{"formula": "reaction Ta(N(CH3)2)5(NH2)* → Ta(HN(CH3)2)(N(CH3)2)4(NH)* on N-terminated ε-TaN(10-11)", "xc": "RPBE//rev-vdW-DF2", "remark": "only an estimate, as no saddle converged; further bonds break past the saddle", "energy barrier for the surface reaction from the adsorbed initial state [eV]": 1.30}
{"formula": "fluorinated monoclinic HfO2(-111), with 18.3 F per nm²", "case": "C atom (bonded to 3 H and C) of intact adsorbed AlMe2(OiPr), coverage 0.76 per nm²", "xc": "r2SCAN ΔSCF on r2SCAN+rVV10 geometries", "remark": "not checked against measurements; the surface is metastable, as it has a lower form; a bond of the surface opens", "ΔEB(C 1s) vs. C bonded to 3 H and C in AlMe2(OiPr)(g) [eV]": 1.63, "initial-state part of the C 1s shift (relative to C bonded to 3 H and C in gaseous AlMe2(OiPr)) [eV]": 2.41, "ΔEFS, final-state contribution to the C 1s BE shift relative to C bonded to 3 H and C in gaseous DMAI [eV]": -0.78}
{"formula": "gas-phase reaction CH2CHNCCH2 → CH2CNH + C2H2", "xc": "r2SCAN-D4//PBE0-D3(BJ)", "remark": "the same calculation in ωB97M-V missed its lab check on main-group barriers", "activation enthalpy of an individual reaction step at 298 K [kJ/mol]": 334.4}
{"formula": "bond-breaking step HCOOH* → HCO* + OH* on Ru(10-15) with a pre-adsorbed PhEt layer of 1.8 nm⁻²", "case": "1.69 nm² cell, PhEt: ethylbenzene", "xc": "r2SCAN+rVV10//rev-vdW-DF2", "remark": "the same calculation in rev-vdW-DF2 missed its lab check on clean surfaces' barriers; the clean surface's cell may differ in width", "coverage-induced shift of the transition-state energy from its clean-surface value, both relative to the gas phase [eV]": -0.08}
{"formula": "(0001) surface of β-Si3N4 with 6.0 F/nm² and 6.0 NH/nm²", "case": "surface F atom (bonded to Si, and to Ta of the adsorbate; level with the adsorbate-free surface's top heavy atom) beside intact adsorbed TaCl5, areal coverage of 0.67 per square nanometer", "xc": "r2SCAN ΔSCF on r2SCAN+rVV10 geometries", "remark": "its lab check passed, but had no case like this", "binding energy Eb of the fluorine 1s level with respect to the vacuum level of the surface without adsorbates (calibrated to one measured line) [eV]": 692.51}
{"formula": "(0001)-oriented α-Al2O3 with a hydroxylated surface (15.3 bridging OH sites/nm²)", "case": "band of the bend of OH bonded to two Al (mixed with the Mo-F stretch of F bonded to Mo; the 4th highest in wavenumber of 4 such; one mode per cell) at the reacting site before the step O-H* + O-MoF5* → (O)2MoF4* + HF (earlier: MoF6 binds at O-H and loses F as HF), in-plane cell area of 1.4 nm²", "xc": "PBEsol", "remark": "not checked against measurements; less sure, as it couples to atoms that were held; rough, from few k-points", "integrated IR absorption intensity per cell, summed over both in-plane polarisations [km/mol]": 210}
{"formula": "wurtzite AlN", "sg": "P63mc", "case": "interstitial Al, net spin 0 μB at charge +3 and 1 μB at charge +2, in a metastable form at charge +2", "xc": "r2SCAN", "remark": "one charge is never the lowest (negative U); such energies were too low in their lab check", "vertical photoionisation energy for electron release from charge state +2 [eV]": 3.43, "vertical transition energy for radiative hole capture, initial charge state +2 [eV]": 1.47}
{"formula": "quartz (SiO2)", "sg": "P3221", "case": "Hf-for-Si substitution next to an As-for-Si substitution, charge 0, spin 1/2, about C1 symmetry, nucleus: O with 2 Si at 1.62 to 1.63 Å, 4.23 Å from the atom with the most spin", "xc": "HSE06", "remark": "this charge is never the stable one", "¹⁷O isotropic hyperfine coupling constant [MHz]": -3.77, "anisotropic part b of the ¹⁷O hyperfine interaction (A∥ = a_iso + 2b) [MHz]": -2.69, "nuclear quadrupole coupling constant of ¹⁷O [MHz]": -5.13, "EFG asymmetry parameter η": 0.30, "Voronoi atomic spin population ρ [electrons]": 0.014, "site-projected net spin of s character (PAW sphere) [electrons]": 0.001}